Simulation summary

amorphous Ni70Si30 | r²SCAN (remark: a learned potential made the glass) | mass density: 7.545 g cm⁻³ | CN_avg: 11.9 | mean bond distance: 2.468 Å | formation energy E_f: -0.382 eV per atom
amorphous Si48C24B17N11 at 2.307 g/cm³ | r2SCAN+rVV10 (remark: a learned potential made the glass) | modulus of elasticity: 160 GPa | mean bond distance: 1.950 Å | formation energy E_f: 0.0531 eV per atom | pressure: -5.6 GPa
glassy indium tin aluminum oxide (In0.57Sn0.28Al0.15O1.64) | r²SCAN (remark: a learned potential made the glass) | zero-frequency dielectric constant: 15.5
glassy Se-As-Te (38 at.% As and 15 at.% Te, balance Se) | r2SCAN with HSE06's shift (remark: a learned potential made the glass; this method failed a lab check: Tauc gap, between like materials) | theoretical Tauc gap energy ET: 1.32 eV
glassy indium aluminum gallium zinc oxide (In0.62Al0.25Ga0.08Zn0.05O1.475) | r2SCAN with HSE06's shift (remark: a learned potential made the glass) | theoretical Tauc gap energy ET: 2.64 eV | n(633 nm): 1.976
glassy IGTO (In:Ga:Sn = 58:30:12) | r2SCAN+rVV10 (remark: a learned potential made the glass) | mass density: 6.423 g cm⁻³ | modulus of elasticity: 111 GPa | mean cation coordination number: 5.37 | mean bond distance: 2.075 Å | formation energy E_f: -1.84 eV per atom
glassy ZrHfON (19.9 at.% Zr, 15.6 at.% Hf, 51.6 at.% O and 12.9 at.% N) | r²SCAN (remark: a learned potential made the glass) | zero-frequency dielectric constant: 24.7
glassy Te-As-Ge (31 at.% As and 22 at.% Ge, balance Te) | r2SCAN+rVV10 (remark: a learned potential made the glass) | mass density: 5.269 g cm⁻³ | modulus of elasticity: 23.5 GPa | CN_avg: 2.77 | mean bond distance: 2.604 Å | formation energy E_f: 0.0752 eV per atom
glassy Te-Si-Se (28 at.% Si and 14 at.% Se, balance Te) | r²SCAN (remark: a learned potential made the glass) | zero-frequency dielectric constant: 11.1
glassy tantalum titanium niobium tellurium oxide (Ta0.52Ti0.21Nb0.07Te0.2O2.295) | r²SCAN (remark: a learned potential made the glass) | zero-frequency dielectric constant: 22.2
glassy Zr-Al-La-O (cation ratio Zr:Al:La = 83:11:6) | r2SCAN with HSE06's shift (remark: a learned potential made the glass) | theoretical Tauc gap energy ET: 5.19 eV | n(633 nm): 2.148
glassy indium silicon gallium oxide (In0.51Si0.28Ga0.21O1.64) | r2SCAN+rVV10 (remark: a learned potential made the glass) | mass density: 5.291 g cm⁻³ | modulus of elasticity: 102 GPa | mean cation coordination number: 5.00 | mean bond distance: 1.986 Å | formation energy E_f: -2.19 eV per atom
glassy Sb-Ge-Te-S (28 at.% Ge, 17 at.% Te and 15 at.% S, balance Sb) | r2SCAN with HSE06's shift (remark: a learned potential made the glass) | n(1550 nm): 4.928
glassy indium silicon gallium oxide (In0.71Si0.22Ga0.07O1.61) | r²SCAN (remark: a learned potential made the glass) | zero-frequency dielectric constant: 12.3
amorphous Ti72Ta21Lu7 oxide | r2SCAN with HSE06's shift (remark: a learned potential made the glass) | theoretical Tauc gap energy ET: 4.15 eV | n(633 nm): 2.326
glassy Se-Ge-Te (28 at.% Ge and 23 at.% Te, balance Se) | r2SCAN with HSE06's shift (remark: a learned potential made the glass) | n(1550 nm): 2.868
glassy SiN (ρ = 3.029 g/cm³) | r2SCAN+rVV10 (remark: a learned potential made the glass) | modulus of elasticity: 256 GPa | mean bond distance: 1.834 Å | formation energy E_f: -0.855 eV per atom | pressure: -0.46 GPa
glassy Si-doped GeO2 (8 cation % Si) | r2SCAN with HSE06's shift (remark: a learned potential made the glass) | theoretical Tauc gap energy ET: 4.94 eV | n(633 nm): 1.602
amorphous Ge43Se57 | r2SCAN+rVV10 (remark: a learned potential made the glass) | mass density: 4.590 g cm⁻³ | modulus of elasticity: 24.7 GPa | CN_avg: 2.84 | mean bond distance: 2.448 Å | formation energy E_f: -0.162 eV per atom
glassy Si0.349B0.07C0.581:H (14 at.% H, ρ = 2.181 g/cm³) | r2SCAN with HSE06's shift (remark: a learned potential made the glass; this method failed a lab check: refractive index) | n(633 nm): 2.451
glassy germanium zirconium bismuth oxide (Ge0.63Zr0.3Bi0.07O1.965) | r²SCAN (remark: a learned potential made the glass) | zero-frequency dielectric constant: 11.9
glassy silicon zinc oxide (Si0.6Zn0.4O1.6) | r²SCAN (remark: a learned potential made the glass) | zero-frequency dielectric constant: 6.33
amorphous Fe68Zr20P12 | r²SCAN (remark: a learned potential made the glass) | mass density: 7.089 g cm⁻³ | CN_avg: 12.2 | mean bond distance: 2.702 Å | formation energy E_f: -0.168 eV per atom
glassy silicon lanthanum aluminum oxide (Si0.41La0.39Al0.2O1.705) | r²SCAN (remark: a learned potential made the glass) | energy of formation: -3.317 eV per atom
amorphous Si67H20C13 (2.402 g/cm3) | r2SCAN+rVV10 (remark: a learned potential made the glass) | modulus of elasticity: 115 GPa | CN_avg: 4.03 | mean bond distance: 2.230 Å | formation energy E_f: 0.218 eV per atom | pressure: 3.8 GPa
glassy silicon aluminum oxide (Si0.7Al0.3O1.85) | r²SCAN (remark: a learned potential made the glass) | zero-frequency dielectric constant: 4.77
amorphous Ta50Ga34Nb16 oxide | r2SCAN+rVV10 (remark: a learned potential made the glass) | mass density: 6.186 g cm⁻³ | modulus of elasticity: 80.7 GPa | mean cation coordination number: 5.27 | mean bond distance: 1.939 Å | formation energy E_f: -2.70 eV per atom
amorphous Ga32In24Sn24Zn20 oxide | r2SCAN with HSE06's shift (remark: a learned potential made the glass) | n(633 nm): 2.023
melt-quenched amorphous Co-P (22 at.% P, balance Co) | r²SCAN (remark: a learned potential made the glass) | mass density: 8.051 g cm⁻³ | CN_avg: 11.9 | mean bond distance: 2.481 Å | formation energy E_f: -0.125 eV per atom
glassy HfAlZrON (16.1 at.% Hf, 14.1 at.% Al, 10.1 at.% Zr, 31.6 at.% O and 28 at.% N) | r2SCAN+rVV10 (remark: a learned potential made the glass) | mass density: 6.790 g cm⁻³ | modulus of elasticity: 161 GPa | mean cation coordination number: 5.23 | mean bond distance: 2.055 Å | formation energy E_f: -2.56 eV per atom
amorphous Si79Li21 oxide | r2SCAN+rVV10 (remark: a learned potential made the glass) | mass density: 2.285 g cm⁻³ | modulus of elasticity: 63.3 GPa | mean cation coordination number: 3.92 | mean bond distance: 1.689 Å | formation energy E_f: -2.90 eV per atom
glassy titanium zirconium magnesium oxide (Ti0.6Zr0.28Mg0.12O1.88) | r2SCAN with HSE06's shift (remark: a learned potential made the glass) | theoretical Tauc gap energy ET: 4.19 eV | n(633 nm): 2.290